Calculated properties

According to HISS, W_Hf in monoclinic hafnium oxide (net spin 2 μB at charge -2 and 1 μB at charge -3, in a metastable form at charge -2) (remark: one charge is never the lowest (negative U); the same atoms are lower as another defect; one vibration describes it poorly; from an extrapolated curve; such values missed their lab check) has a Huang–Rhys factor in charge state -3, starting from the geometry of charge state -2 of 95.
According to DFT (r2SCAN), interstitial H in alpha-quartz SiO2 (P3221) (net spin 0 μB at charge +1 and 1 μB at charge 0) (remark: a lower electronic state was found; one charge is never the lowest (negative U); one vibration describes it poorly; from an extrapolated curve; such values missed their lab check) has a Huang–Rhys factor in charge state 0, starting from the geometry of charge state +1 of 110.